HSEsol predicts that an In substitutional on Zn in Hf<sub>3</sub>Pd<sub>3</sub>Zn<sub>2</sub> (space group P6<sub>3</sub>/mcm, no. 193) (1/8 substitution) (remark: doubtful: the average over energy may be far from the value at the Fermi level itself, and can even change the other way) has a density of states within about 0.4 eV of the Fermi level of 0.488 states/eV per atom.

r2SCAN meta-GGA gives Mn substituting for Ni in Ni3N (space group P6322) (1 in 18) a density of states within about 0.4 eV of the Fermi level of 0.631 states/eV per atom, a spin polarisation near the Fermi level of -5.47 %, a net spin moment of the cell of 3.562 μB and a largest spin moment on one atom of 3.063 μB.

r2SCAN+D3(BJ)+SOC predicts that NbSnS<sub>3</sub>Se (space group P3m1, no. 156) has a density of states within about 0.4 eV of the Fermi level of 0.334 states/eV per atom.

DFT (PBEsol) predicts that a neutral Ba-on-Cu antisite in Ba<sub>3</sub>Cu<sub>3</sub>Si<sub>2</sub> (space group R-3m, no. 166) (32-atom host supercell) has a density of states within about 0.4 eV of the Fermi level of 0.500 states/eV per atom.

DFT-LDA predicts that niobium diselenide (space group Cm, no. 8) has a density of states within about 0.4 eV of the Fermi level of 0.725 states/eV per atom.

DFT (PBEsol) gives a neutral In vacancy (next to 6 In and 6 Sn) in In7Sn2 (space group P-31m) (27-atom cell) a density of states within about 0.4 eV of the Fermi level of 0.488 states/eV per atom.

SevenNet-l3i5 (machine-learned potential) gives Ag substituting for Al (site 1 of 3) in TiAl2 (space group Cmmm) (1 in 24) a substitution energy of 0.7 eV.

r2SCAN meta-GGA gives a neutral Mg vacancy in CsMg2Zn2As3 (space group P-4m2) (32-atom cell) a mean outward shift of the defect site's first shell of neighbours of -0.065 Å and a largest shift of a host atom of 0.166 Å.

N12 gives a Sb substitutional on W (11-fold site) in WAl<sub>4</sub> (space group Cm, no. 8) (1/6 substitution) a density of states within about 0.4 eV of the Fermi level of 0.296 states/eV per atom.

r2SCAN meta-GGA predicts that CdIn<sub>2</sub>SeTe<sub>3</sub> (space group P1, no. 1) has a lattice constant a of 6.260 Å, a lattice constant b of 6.284 Å and a lattice constant c of 7.559 Å.

rev-vdW-DF2 gives ordered Sn<sub>0.4</sub>Ge<sub>0.6</sub>Se<sub>0.2</sub>Te<sub>0.8</sub> (space group R3m, no. 160) (remark: doubtful: it includes the strain energy of another functional's geometry) an energy of formation of -0.2 eV per atom.

r2SCAN meta-GGA gives a Nb substitutional on Hf in Hf<sub>4</sub>Co<sub>7</sub>Ge<sub>6</sub> (space group Im-3m, no. 229) (1/8 substitution) a spin polarisation near the Fermi level of 16.98 %, a net spin moment of the cell of 14.77 μB and a largest spin moment on one atom of 1.299 μB.